Mo (Im-3m), W-N pair (W on Mo's site and interstitial N), 108-site supercell, 1.94 Å apart, sharing 4 host neighbours, N beside 5 Mo | r2SCAN | relaxation volume change ΔV_rel on pairing 0.3 Å^3 | largest displacement among the host lattice atoms 0.36 Å | q_Bader(W) 0.15 e | shortest W-Mo interatomic distance 2.60 Å | distance of the tungsten atom from its nominal lattice position 0.36 Å | q_Bader(N) -1.53 e
α-Al2O3, Ca–F complex (Ca_Al–F_O), charge -2, atom: Ca with 5 O at 2.11 to 2.42 Å and 1 F at 2.18 Å, part of the defect | HSE06 ΔSCF on r2SCAN geometries (remark: such values missed their lab check, which had only other elements) | Ca 2p core-level binding energy shift relative to substitutional Ca on the Al site in charge state -1 -0.69 eV
amorphous oxide of In and Ga in the atomic ratio 1:1, Ga atom (neighbours O at 1.85, 1.85, 1.93 and 1.96 Å; nearest metal In at 3.05 Å; 1.97 Å from the defect) at an O vacancy with one H 3.2 Å away (charge 0; as H on metal; the missing O was bonded to 1 In and 2 Ga; the metals nearest to the vacant site are In at 1.6 Å, Ga at 2.0 Å, Ga at 2.7 Å, Ga at 3.5 Å and In at 3.7 Å) | LAK on r2SCAN geometries (remark: not checked against measurements; a learned potential made the glass; the isotropic part lacks core polarization; this form is never the stable one in HSE06) | ⁶⁹Ga isotropic hyperfine coupling constant 78.0 MHz | smallest-magnitude principal value of the ⁶⁹Ga hyperfine tensor 58.0 MHz | gallium-69 principal hyperfine parameter A of intermediate magnitude 61.0 MHz | largest-magnitude ⁶⁹Ga A-tensor principal component 115 MHz
reaction Co(tmeda)Cl2* → Co(CH3N(CH3)CH2CHN(CH3)CH3)Cl2* + H* on Si-terminated CoSi2(111) precovered with 8.1 H per nm², 1.49 nm² cell, tmeda: tetramethylethylenediamine | RPBE//rev-vdW-DF2 (remark: the layer has a lower arrangement that the search missed; the barrier may be too low, as DFT didn't follow the whole path) | energy of the activated complex relative to the reactant in the gas phase 1.30 eV
B substituting for Si at the Σ3 (111)[1-10] symmetric tilt grain boundary in diamond-cubic Si, q = -1, areal solute density of 1 per 1.16 nm² | DD-PBE0 (remark: not checked against measurements; no finite-size charge correction) | lowest segregation energy, referenced to a substitutional site in bulk Si (negative values favour segregation) 0.01 eV
β-Si3N4(0001) with 6.0 NH2 and 6.0 NH per nm², band of the N-H stretch of NH bonded to two Si (one mode per cell) at the reacting site after the step N-H* + B2H6 → N-B2H5* + H2, 1.5 nm² cell | rev-vdW-DF2 (remark: the product may have lower forms) | average bond length for the stretching mode 1.023 Å
shorted FeCAP made of (001)-oriented Pca21 HfO2 and (111)-oriented, titanium-terminated TiN electrodes, 8 cation planes thick, rock-salt TiN strained to fit the film, abrupt single-domain model, polarization counted from cubic fluorite, with 1/2 O added for each outermost cation at its top interface, polarized away from the top interface | PBEsol on r2SCAN+rVV10 geometries (remark: not checked against measurements; includes any change in the interface's reconstruction) | energy relative to the stoichiometric interface (O2 reference at 0 K, uncorrected) -5.42 eV per O added
h-BN (#194), B–H complex (B_N–H_i), at the measured lattice, charge 0, spin 1/2, about Cs symmetry, nucleus: N with 3 B at 1.43 to 1.46 Å, 2.66 Å from the atom with the most spin, mean of 2 alike | r2SCAN on HSE06 geometries (remark: in a test radical the isotropic part was over 25% off the all-electron value) | ¹⁴N Fermi contact hyperfine constant 4.05 MHz | ¹⁴N anisotropic hyperfine constant b (A∥ = a + 2b) 1.79 MHz
bare ZrN(100), ordered monolayer of the amine C8H19N (R-NH2 → RNH2*, R = octyl), 3.82 molecules per nm², 2 per cell | r2SCAN+rVV10 on rev-vdW-DF2 geometries (remark: this kind of calculation missed its lab check; such changes were mostly too negative) | coating-induced work function change -1.20 eV
alpha-GaN, Al–Li complex (Al_Ga–Li_Ga), charge -1, spin 1/2, about C1 symmetry, nucleus: N with 4 Ga at 1.95 to 1.96 Å, 2.99 Å from the atom with the most spin, the lower in isotropic coupling's size of 2 such | r2SCAN on HSE06 geometries | ¹⁴N quadrupole coupling constant e²qQ/h 0.22 MHz | local spin population from Voronoi analysis 0.048 electrons
diamond-cubic Ge (#227), Ga–S complex (Ga_Ge–S_Ge), at the measured lattice, charge 0, spin 1/2, about C3v symmetry, nucleus: S with 3 Ge at 2.48 to 2.49 Å and 1 Ga at 2.52 Å, part of the defect, 2.48 Å from the atom with the most spin | PBEsol on HSE06 geometries (remark: the cell is far too small for this state; sensitive to the k-mesh) | ³³S quadrupolar coupling constant CQ 7.68 MHz | local spin population from Voronoi analysis 0.049 electrons
monoclinic ZrO2 (#14), La–N complex (La_Zr–N_O), charge -1, spin 1/2, on the O site with 4 Zr at a mean 2.21 Å, about C1 symmetry, nucleus: Zr with 6 O at 2.05 to 2.36 Å and 1 N at 2.19 Å, 2.19 Å from the atom with the most spin | DD-PBE0 on HSE06 geometries (remark: this charge is never the stable one) | CQ(⁹¹Zr) -30.8 MHz | local spin population from Voronoi analysis -0.004 electrons
amorphous La2Si2O7, reaction Si-O + NH3 → Si-NH2 + H-O of one molecule with one Si-O bond, at one 1.63 Å bond picked for a low transition state, with the attacked Si bonded to 4 O, and the leaving O to 1 Si and 2 La at angles of 100° and 130° to the bond | r2SCAN on r2SCAN+rVV10 geometries (remark: not checked against measurements; a learned potential made the glass; other bonds change too; the search is unsure in glasses with a metal; includes a lasting rearrangement of the glass) | encounter complex energy relative to the infinitely separated molecule and glass -0.20 eV
amorphous Ga2O3 (a-Ga2O3), Ga atom (bonded to 4 O; 3.34 Å from the defect) at an O vacancy (charge +2; the missing O was bonded to 3 Ga; nearest metals Ga at 1.9 Å, Ga at 2.4 Å, Ga at 2.7 Å, Ga at 3.0 Å and Ga at 3.2 Å) | r2SCAN (remark: such values missed their lab check; a learned potential made the glass) | ⁷¹Ga C_Q 12.6 MHz | electric-field-gradient (EFG) asymmetry η 0.65
unsupported 8-cation-layer Hf0.5Zr0.5O2 (101) slab cleaved from the centrosymmetric orthorhombic Pbcn phase, indices defined for lattice constants 4.9, 5.7, 5.2 Å, hafnium and zirconium occupying alternate planes, double-sided adsorption with 3 H2O per side in a 41 Å² cell | one-shot HSE06 on r2SCAN+rVV10 orbitals and geometries (remark: not checked against measurements; sensitive to the arrangement of H; the k-mesh can miss a band edge) | electron affinity E_vac − EC (bulk EC, avg. of both faces) 0.77 eV
bare (111)-oriented palladium surface, C atom (in C2H5; bonded to 3 H and C) of the adsorbed product of the step ZnEt2 → ZnEt* + Et*, adsorbate coverage of 0.95 per nm² | r2SCAN ΔSCF on r2SCAN+rVV10 geometries (remark: its lab check passed, but had no case like this; the product may have lower forms) | C 1s BE (vs. EF, one-point calibration to experiment) 283.81 eV
N1 W1 (#221), Cl in an interstitial position, Cl kicks out one N and occupies its site, HCl and H2 partial pressures of 1 bar each, neglecting compound formation | r2SCAN (remark: not checked against measurements; the lowest interstitial has a host atom off its site, which may take a high barrier to reach; in the undisturbed crystal it would dissolve less, bind to vacancies much more strongly and perhaps move faster) | log10 of the equilibrium concentration of dissolved Cl in atoms per host atom at 100 °C -58.4 | log10 of the equilibrium concentration of dissolved Cl in atoms per host atom at 400 °C -34.5 | log10 of the equilibrium concentration of dissolved Cl in atoms per host atom at 800 °C -23.2
fluorinated anatase TiO2(001), with 4.7 terminal F per nm², after replacing 3.1 O per nm² by 2 F each, 1.28 nm² cell | r2SCAN+rVV10 (remark: a rebuilt layer, which a real surface needn't reach) | mean net atomic charge (Bader) before modification, surface Ti that gains 1 added F neighbours 2.35 e | post-modification mean Bader charge of surface Ti bound to 1 added F 2.38 e | pre-modification average Ti–O back-bond distance (bonds that remain unbroken) at surface Ti sites that bind 1 added F 1.942 Å | mean bond distance from surface Ti carrying 1 added F to its back-bonded O neighbours, intact bonds, after modification 1.940 Å
reaction Al(EtCp)I2* → Al(EtCp)I* + I* on Al-terminated Ni2Al3(10-11) | r2SCAN+rVV10//rev-vdW-DF2 (remark: the same calculation in rev-vdW-DF2 missed its lab check) | energy of the activated complex relative to the reactant in the gas phase -2.80 eV
amorphous oxide of In and Ga in the atomic ratio 1:5, O atom (of a hydroxyl; neighbours Ga at 1.91 Å (which has 4 O), Ga at 1.97 Å (5 O); H at 0.999 Å; 1.0 Å from the defect) at interstitial H (charge +1; as a hydroxyl; nearest metals Ga at 2.3 Å, Ga at 2.4 Å, Ga at 2.5 Å, In at 3.1 Å and In at 3.2 Å), broadened by 1 eV, energy scale aligned to the experimental peak of ZnO | r2SCAN with half a core hole (remark: not checked against measurements; a learned potential made the glass) | O K-edge XANES peak height (absolute cross section, peak 1 of 2) 0.81 Mb | X-ray absorption cross-section σ at the 2nd of 2 O K-edge peaks 1.88 Mb
nitrogen-doped 2H-MoTe2 (P63/mmc) at a doping level of 2.6×10²⁰ atoms/cm³ (1% Te-site substitution), layered bulk, neutral dopants in a periodic supercell, undoped r2SCAN+rVV10 lattice parameters, without SOC | LAK on r2SCAN+rVV10 geometries (remark: not checked against measurements; the valence band edge is ill-defined) | theoretical mean energy of the in-gap dopant band (majority spin, VBM = 0) 0.07 eV | theoretical lower edge of the spin-up (majority) impurity band in the bandgap relative to EV 0.04 eV | theoretical top of the majority-spin in-gap impurity band relative to the VBM 0.090 eV | filling fraction of the dopant-induced majority-spin band in the gap 99 % | in-gap IB weight on N (majority spin, ↑) 6 % | combined contribution of the sites adjacent to the N dopant to the spin-majority defect band in the gap 14 %
reaction Co(iPr-dad)2(g) + 10 H2(g) → Co(s) + 4 HCN(g) + 12 CH4(g), iPr-dad: 1,4-diisopropyl-1,4-diazabutadiene | rev-vdW-DF2 (remark: this method missed its lab check, putting depositions too far uphill) | ΔE_elec of reaction -3.18 eV | Gibbs free energy change at 200 °C for gaseous reactants and products each at 1 bar -7.14 eV | Gibbs free energy change at 300 °C for gaseous reactants and products each at 1 bar -8.10 eV | Gibbs free energy change at 400 °C for gaseous reactants and products each at 1 bar -9.02 eV
α-quartz SiO2(0001) with 9.7 geminal silanols per nm², etch step (*O)SiF3 + F2(g) → *OF + SiF4(g) (F2 breaking the last Si-O back bond; once the site has reacted with 1 HF), 1.44 nm² cell | HSE06-D3(BJ)//r2SCAN+rVV10 (remark: not checked against measurements) | reaction energy from separated reactants to separated products -0.79 eV
zinc-blende CdTe (F-43m), vacancy of Cd, net spin 0 μB at charge 0 and 1 μB at charge -1 | DD-r2SCAN (remark: one charge is never the lowest (negative U); such values missed their lab check) | Franck–Condon relaxation energy in charge state -1 after a vertical transition from charge state 0 1.54 eV
fluorinated monoclinic HfO2(-111) with a surface F density of 18.3 × 10¹⁴ cm⁻², surface F atom (bonded to Hf; 0.5 Å below the adsorbate-free surface's top heavy atom) beside intact adsorbed W(CO)6, adsorbate coverage of 0.76 per nm² | r2SCAN on r2SCAN+rVV10 geometries (remark: the surface is metastable, as it has a lower form; a bond of the surface opens) | ground-state partial charge on F from Bader analysis -0.68 e | Bader charge of F with the core hole (hole charge included) 0.04 e
amorphous oxide of In and Zn in the atomic ratio 1:5, Zn atom (bonded to 4 O; 2.50 Å from the defect) at interstitial H (charge +1; as a hydroxyl; nearest metals In at 2.5 Å, Zn at 2.5 Å, Zn at 2.6 Å, Zn at 2.8 Å and Zn at 2.8 Å) | HSE06 on r2SCAN geometries (remark: such values missed their lab check; a learned potential made the glass; includes a lasting rearrangement of the glass; the sign means little, as η is near 1) | QCC C_Q for Zn-67 -25.8 MHz
B2H6 adsorbed on the hydroxylated bixbyite In2O3 (111) surface (3.4 bridging OH nm⁻²), molecular adsorbate, areal density 0.56 nm⁻² | RPBE-D3//r2SCAN+rVV10 (remark: not checked against measurements; at best metastable, as a reacted form is lower in r2SCAN+rVV10) | adsorption energy, defined as E(adsorbate/surface) − E(surface) − E(free adsorbate) -0.32 eV
N2 Ta1 Ti1 (#141), Be dopant on a Ti site, ordered phase of the alloy | PBEsol on r2SCAN geometries (remark: not checked against measurements) | defect formation energy of dissolved Be, chemical potentials fixed by bulk Be and bulk Ti 2.43 eV
gaseous GeMe3(OMe), name: methoxytrimethylgermane | binary-encounter-Bethe (BEB) theory on G0W0 levels//ωB97X-D3(BJ) (remark: not checked against measurements) | Maxwellian electron-impact ionization rate coefficient at Te = 2 eV 3.4e-16 m³/s | Maxwellian electron-impact ionization rate coefficient at Te = 3 eV 3.1e-15 m³/s | Maxwellian electron-impact ionization rate coefficient at Te = 5 eV 2.2e-14 m³/s | Maxwellian electron-impact ionization rate coefficient at Te = 10 eV 1.2e-13 m³/s
intermediate in the aqueous oxidation of the Si-H bond of SiH(GeH3)2-H (a cluster model of SiGe) by ClO⁻, 3 further explicit waters, etchant at 1 mol/L, multistep oxidation; at this point: adduct | B3LYP-D4/C-PCM | Si–H distance to the leaving group 1.490 Å | Si-O bond length (entering group) 1.935 Å | angle θ between the newly formed bond and the bond to the leaving group (LG) 90 deg
bare Ru(0001), O atom (bonded to C and Ti) of intact adsorbed Ti(OiPr)4, coverage 0.63 per nm² | r2SCAN+rVV10 | length of the O–C bond 1.41 Å | length of the O–Ti bond 1.81 Å | height h above the top non-H atom of the adsorbate-free slab 4.3 Å
amorphous phase of In-Ga-Zn-O with 4:1:1 cation stoichiometry, O atom (bonded to 3 In and 1 Ga; 2.93 Å from the defect) at an O vacancy (charge +2; the missing O was bonded to 2 In and 1 Ga; nearest metals In at 2.3 Å, Ga at 2.6 Å, In at 2.8 Å, Zn at 3.0 Å and In at 3.8 Å) | r2SCAN (remark: not checked against measurements; a learned potential made the glass; without the cell's charged background, about 0.2 eV higher per unit of positive charge; with the core hole its sign may differ) | initial-state ΔBE(O 1s) vs. the O mean in the defect-free film 0.19 eV | initial-state O 1s core-level binding energy shift relative to the same atom in the defect-free structure 0.32 eV